DFT results

rhombohedral LaAlO3 [R-3c], Mg on Al's site, in its lowest form at each charge; HSE06 (remark: rough, as the host's stress is far from linear; the supercell may bias an open shell's anisotropy; not checked against measurements); slope of the formation energy with tensile biaxial strain in the (001) plane (charge +1, Fermi level at the valence band top) -258 meV/%; slope of the formation energy with tensile strain under uniaxial stress along [100] (charge +1, Fermi level at the valence band top, minimum over orientations) -67 meV/%; slope of the formation energy with tensile strain under uniaxial stress along [100] (charge +1, Fermi level at the valence band top, maximum over orientations) -41 meV/%
rock salt MgO, B–F complex (B_Mg–F_O), minimum-energy configuration at every charge state; DD-r2SCAN (remark: the supercell may bias an open shell's anisotropy; not checked against measurements); slope of the formation energy with tensile biaxial strain in the (001) plane (charge +1, Fermi level at the valence band top, minimum over orientations) -69 meV/%; slope of the formation energy with tensile biaxial strain in the (001) plane (charge +1, Fermi level at the valence band top, maximum over orientations) -23 meV/%; slope of the formation energy with tensile strain under uniaxial stress along [110] (charge +1, Fermi level at the valence band top, minimum over orientations) -67 meV/%; slope of the formation energy with tensile strain under uniaxial stress along [110] (charge +1, Fermi level at the valence band top, maximum over orientations) 19 meV/%
β-Si3N4 [P63/m], N-site C (C_N), minimum-energy configuration at every charge state; HSE06 (remark: the supercell may bias an open shell's anisotropy; not checked against measurements); slope of the formation energy with tensile biaxial strain in the (001) plane (charge 0) -180 meV/%; slope of the formation energy with tensile strain under uniaxial stress along [100] (charge 0) -52 meV/%
Hf1 O4 Si1 [I41/amd], B–vacancy complex (B_Si–V_O), minimum-energy configuration at every charge state; HSEsol (remark: the supercell may bias an open shell's anisotropy; not checked against measurements); slope of the formation energy with tensile biaxial strain in the (001) plane (charge 0) 70 meV/%; slope of the formation energy with tensile strain under uniaxial stress along [100] (charge 0, minimum over orientations) 19 meV/%; slope of the formation energy with tensile strain under uniaxial stress along [100] (charge 0, maximum over orientations) 47 meV/%
bixbyite In2O3, O–O complex (O_i–O_i), minimum-energy configuration at every charge state; HSEsol (remark: the supercell may bias an open shell's anisotropy; not checked against measurements); slope of the formation energy with tensile biaxial strain in the (001) plane (charge +1, Fermi level at the valence band top, minimum over orientations) -215 meV/%; slope of the formation energy with tensile biaxial strain in the (001) plane (charge +1, Fermi level at the valence band top, maximum over orientations) -183 meV/%; slope of the formation energy with tensile strain under uniaxial stress along [110] (charge +1, Fermi level at the valence band top, minimum over orientations) -134 meV/%; slope of the formation energy with tensile strain under uniaxial stress along [110] (charge +1, Fermi level at the valence band top, maximum over orientations) -13 meV/%
hexagonal La2O3, La-site Mn (Mn_La), minimum-energy configuration at every charge state; r2SCAN (remark: the supercell may bias an open shell's anisotropy; not checked against measurements); slope of the formation energy with tensile biaxial strain in the (001) plane (charge +2, Fermi level at the valence band top) 224 meV/%; slope of the formation energy with tensile strain under uniaxial stress along [100] (charge +2, Fermi level at the valence band top) 43 meV/%
rutile GeO2 [P42/mnm], Zn on Ge's site, in its lowest form at each charge; HSE06 (remark: the supercell may bias an open shell's anisotropy; not checked against measurements); slope of the formation energy with tensile biaxial strain in the (001) plane (charge -1, Fermi level at the valence band top) -140 meV/%; slope of the formation energy with tensile strain under uniaxial stress along [100] (charge -1, Fermi level at the valence band top) -38 meV/%
cassiterite (SnO2), Sn-site In (In_Sn), minimum-energy configuration at every charge state; HSEsol (remark: the supercell may bias an open shell's anisotropy; not checked against measurements); slope of the formation energy with tensile biaxial strain in the (001) plane (charge 0) -83 meV/%; slope of the formation energy with tensile strain under uniaxial stress along [100] (charge 0) -16 meV/%